crystal; symmetry; method; remark; orientationally averaged effective hole mass (harmonic average) [mₑ]
delafossite AgAlO2; No. 166; hybrid DFT (HSE06); doubtful; 1.103